Calculated properties

dehydrated amorphous SiO2 surface exposing strained silicon atoms and bearing 1.4 free OH groups per square nanometer, surface Si atom (bonded to 4 O, and to O of the adsorbate; 1.0 Å below the adsorbate-free surface's top heavy atom) beside intact adsorbed H2O, adsorbed at a surface density of 0.69 × 10¹⁴ per cm²
functional: HSE06 ΔSCF on r²SCAN+rVV10 geometries
remark: its lab check passed, but had no case like this; one small patch, and a learned potential made the glass; the surface is metastable, as it has a lower form; at best metastable, as a reacted form is lower
Si 2p3/2 binding energy (referenced to the vacuum level of the adsorbate-free surface, calibrated to one measured line): 109.54 eV
Si 2p3/2 core-level shift with respect to the substrate line: 0.69 eV

bare (001) surface of C54-TiSi2, Si atom (in SiH2; bonded to 2 H, and to 2 Si and Ti of the surface) of reacted SiH2I2 (split into SiH2 (on Si and Ti) and 2 × I (on Ti)), adsorbed at a surface density of 0.64 × 10¹⁴ per cm²
functional: RPBE ΔSCF on r²SCAN+rVV10 geometries
remark: its lab check passed, but had no case like this; the thin slab distorts; the surface is metastable, as it has a lower form; other products may be lower
Fermi-referenced Si 2p3/2 XPS binding energy calibrated to a single measured peak: 99.45 eV
Si 2p3/2 core-level shift with respect to the substrate line: 0.37 eV

bare, unpassivated (100) TiN, Si atom (in Cl2HSi; bonded to H and 2 Cl, and to Ti of the surface) of reacted SiHCl3 (split into Cl2HSi (on Ti) and Cl (on Ti)), adsorbed at a surface density of 0.86 × 10¹⁴ per cm²
functional: PBEsol ΔSCF on r²SCAN+rVV10 geometries
remark: its lab check passed, but had no case like this; other products may be lower
Fermi-referenced Si 2p3/2 XPS binding energy calibrated to a single measured peak: 101.14 eV

clean CoSi2(111) with the surface stacking sequence Si/Co/Si, surface Si atom (bonded to 3 Co and 2 Si, and to C of the adsorbate; level with the adsorbate-free surface's top heavy atom) beside intact adsorbed CF2, adsorbed at a surface density of 0.91 × 10¹⁴ per cm²
functional: PBEsol ΔSCF on r²SCAN+rVV10 geometries
remark: its lab check passed, but had no case like this; at best metastable, as a reacted form is lower
Fermi-referenced Si 2p3/2 XPS binding energy calibrated to a single measured peak: 99.14 eV
Si 2p3/2 core-level shift with respect to the substrate line: -0.44 eV

non-crystalline Si3N4 functionalized with NH2 at 4.3 groups/nm² and NH at 4.3 groups/nm², Si atom (in C3H9Si; bonded to 3 C, and to N of the surface) of the adsorbed product of the step N-H* + SiMe3(NMe2) → N-SiMe3* + HNMe2, adsorbed at a surface density of 0.86 × 10¹⁴ per cm²
functional: HSE06 ΔSCF on r²SCAN+rVV10 geometries
remark: its lab check passed, but had no case like this; one small patch, and a learned potential made the glass; the surface is metastable, as it has a lower form; the product may have lower forms
Si 2p3/2 binding energy (referenced to the vacuum level of the adsorbate-free surface, calibrated to one measured line): 104.52 eV
Si 2p3/2 core-level shift with respect to the substrate line: -0.75 eV

pristine NiSi(010) in the Pnma setting with b as the smallest lattice parameter, surface Si atom (bonded to 4 Ni and Si, and to C of the adsorbate; 0.1 Å below the adsorbate-free surface's top heavy atom) beside intact adsorbed W(CO)6, adsorbed at a surface density of 0.89 × 10¹⁴ per cm²
functional: r²SCAN ΔSCF on r²SCAN+rVV10 geometries
remark: its lab check passed, but had no case like this; the thin slab distorts; the surface is metastable, as it has a lower form; a bond of the surface opens
Fermi-referenced Si 2p3/2 XPS binding energy calibrated to a single measured peak: 99.38 eV
Si 2p3/2 core-level shift with respect to the substrate line: -0.19 eV
initial-state Si 2p3/2 chemical shift referenced to the substrate signal: -0.35 eV
Si 2p3/2 core-level shift from the substrate line (final-state part only): 0.16 eV

bare Si(100), with buckled dimers (p(2×2)), surface Si atom (bonded to 3 Si, and to O of the adsorbate; 0.4 Å below the adsorbate-free surface's top heavy atom; one of 2 alike) beside intact adsorbed SO2, coverage 0.85 per nm²
functional: r²SCAN ΔSCF on r²SCAN+rVV10 geometries
remark: its lab check passed, but had no case like this
Si 2p3/2 binding energy (referenced to the vacuum level of the adsorbate-free surface, calibrated to one measured line): 104.84 eV
Si 2p3/2 core-level shift with respect to the substrate line: 0.60 eV
initial-state Si 2p3/2 chemical shift referenced to the substrate signal: 0.32 eV
Si 2p3/2 core-level shift from the substrate line (final-state part only): 0.28 eV

Si0.5Ge0.5(100)(2×1) surface with one hydrogen atom bonded to each end of every dimer, surface Si atom (bonded to Si and 2 Ge, and to Zr of the adsorbate; 0.1 Å above the adsorbate-free surface's top heavy atom) beside the adsorbed product of the step Si-H* + Zr(NMe2)4 → Si-Zr(NMe2)3* + HNMe2, adsorbed at a surface density of 0.82 × 10¹⁴ per cm²
functional: PBEsol ΔSCF on r²SCAN+rVV10 geometries
remark: its lab check passed, but had no case like this; one random arrangement of the alloy; the product may have lower forms
Si 2p3/2 binding energy (referenced to the vacuum level of the adsorbate-free surface, calibrated to one measured line): 103.71 eV
Si 2p3/2 core-level shift with respect to the substrate line: -0.37 eV

bare Ge(100), with buckled dimers (p(2×2)), Si atom (in H8NSi3; bonded to 3 H and N; Si-N 1.72 Å) of reacted trisilylamine (split into H8NSi3 (on Ge) and H (on Ge)), coverage 0.78 per nm²
functional: HSE06 ΔSCF on r²SCAN+rVV10 geometries
remark: its lab check passed, but had no case like this; other products may be lower
Si 2p3/2 binding energy (referenced to the vacuum level of the adsorbate-free surface, calibrated to one measured line): 106.23 eV

bare Ru(0001) surface, Si atom (in SiH; bonded to H, and to 3 Ru of the surface) of reacted SiH4 (split into SiH (on Ru) and 3 × H (on Ru)), adsorbed at a surface density of 0.99 × 10¹⁴ per cm²
functional: RPBE ΔSCF on r²SCAN+rVV10 geometries
remark: its lab check passed, but had no case like this; other products may be lower
Fermi-referenced Si 2p3/2 XPS binding energy calibrated to a single measured peak: 99.24 eV

bare RuAl(110), Si atom (bonded to 3 H and Cl) of intact adsorbed SiH3Cl, coverage 1.00 per nm²
functional: PBEsol ΔSCF on r²SCAN+rVV10 geometries
remark: its lab check passed, but had no case like this; at best metastable, as a reacted form is lower
Fermi-referenced Si 2p3/2 XPS binding energy calibrated to a single measured peak: 101.43 eV

bare W(110) surface, Si atom (in C6H17N3Si; bonded to 3 N, and to 2 W of the surface) of reacted SiH(NMe2)3 (split into C6H18N3Si (on W) and H (on W)), adsorbed at a surface density of 0.88 × 10¹⁴ per cm²
functional: PBEsol ΔSCF on r²SCAN+rVV10 geometries
remark: its lab check passed, but had no case like this; other products may be lower
Fermi-referenced Si 2p3/2 XPS binding energy calibrated to a single measured peak: 101.14 eV